Calculated properties

[LAK ΔSCF on r2SCAN geometries] amorphous-phase InGaZnO₄, O atom (of a hydroxyl; neighbours Ga at 1.92 Å (which has 5 O), Ga at 2.06 Å (5 O); H at 0.979 Å; 0.98 Å from the defect) at interstitial H (charge -1; as a hydroxyl; nearest metals Ga at 2.4 Å, Ga at 2.6 Å, Zn at 2.9 Å, In at 2.9 Å and Zn at 3.0 Å) (remark: a learned potential made the glass; it may ionize in a larger cell; metals trap two of the electrons, and in HSE06 such forms are almost never as stable as charge +1; includes a lasting rearrangement of the glass; without the cell's charged background, about 0.2 eV higher per unit of positive charge): ΔBE(O 1s) relative to the O mean in the defect-free film = 1.98 eV